Within DFT-r2SCAN, AsBiO6Sr (space group P312) is found to have a lowest optical-branch frequency at the BZ center (negative for an imaginary mode) of 110.6 cm⁻¹, an orientationally averaged electronic relative permittivity εr,∞ of 3.820, an isotropically averaged refractive index n(λ → ∞) of 1.954 and a birefringence (ne − no) of -0.320.
Cd3Hg2MgTe6 (space group P3m1) (under uniaxial strain of +3.6% in the [1-100] direction) was studied in DFT-r2SCAN, where its lowest optical-branch frequency at the BZ center (negative for an imaginary mode) equals 16.02 cm⁻¹.
HfZrAu8 (space group P4/m) was studied in N12, where its lowest optical-branch frequency at the BZ center (negative for an imaginary mode) equals 55.71 cm⁻¹.
Within DFT-r2SCAN, Pb2Zn2Se3Te (space group Pm) is found to have a lowest optical-branch frequency at the BZ center (negative for an imaginary mode) of 32.75 cm⁻¹.
Within DFT-PBEsol, β-O2Pb (space group P4_2/mnm) (under biaxial strain of +1% in the (110) plane) is found to have a lowest optical-branch frequency at the BZ center (negative for an imaginary mode) of 32.07 cm⁻¹.
double perovskite Ba2NbO6Sc (space group Fm-3m) was studied in DFT-PBEsol, where its lowest optical-branch frequency at the BZ center (negative for an imaginary mode) equals 81.75 cm⁻¹.
Within DFT-PBEsol, ordered Si0.5Ge0.5 (space group Amm2) is found to have a lowest optical-branch frequency at the BZ center (negative for an imaginary mode) of 65.99 cm⁻¹.
Within rVV10, As4BaPb4Sr (space group P2/m) is found to have a lowest optical-branch frequency at the BZ center (negative for an imaginary mode) of 41.67 cm⁻¹.